{"formula": "Na2SbBr5(001)", "sg": "C2", "xc": "r²SCAN+rVV10", "ionization energy [eV]": 6.38}
{"formula": "Lu2O2Se (lutetium oxyselenide)", "sg": "P-3m1", "case": "(01-11) facet", "xc": "DFT-r2SCAN", "ionization energy [eV]": 4.97}